{"formula": "Pb (lead)", "sg": "Fm3̄m", "case": "mu star: 0.09", "xc": "linear response in r²SCAN", "electron-phonon coupling λ in r2SCAN": 1.63, "experiment": "electron–phonon coupling constant = 1.55 (fcc)"}